compound  symmetry  method  result
TlBiSe2 (thallium bismuth selenide)  R-3m, no. 166  r2SCAN's bands fitted to HSE06's (with spin-orbit coupling)  HSE06+SOC band gap of the bands used 0.17 eV
NaSrB12  Fm-3m, no. 225  r2SCAN meta-GGA  minimum plasma energy over polarizations 3.88 eV; intermediate principal plasma energy normalized to the largest 1; solar absorptance αs (flat surface) 59 %; daylight transmittance at a film thickness of 10 nm 94 %; plasmonic quality factor −ε1/ε2 at 633 nm 0.00; reflectance R at λ = 633 nm 4 %
MgInGaTe4  I-4  r2SCAN+rVV10  computed energy band gap 1.73 eV
Fe5Ga3Ge2  Cmcm  r2SCAN meta-GGA  r²SCAN fraction of the positive part of CTE(300 K) compensated by modes with γi < 0 0.00 %; αV/3 at 300 K (r2SCAN, full QHA) 15.6 ×10⁻⁶ K⁻¹; E·⟨αL⟩² (⟨αL⟩ from r2SCAN at T = 300 K) 35.8 J/(m³ K²)